## Sn2S3Se (space group #156), ε_biax = -1.5% in the (11-20) plane
PBE0@PBE results
calculated band gap: 1.8 eV

## SiGe (space group #51)
HSEsol results
calculated band gap: 0.9 eV
measured: Si0.5Ge0.5 (alloy, amorphous): optical gap 1.45 eV (film, hydrogenated a-Si,Ge:H, about 50 at.% Ge, glow discharge, Tauc plot)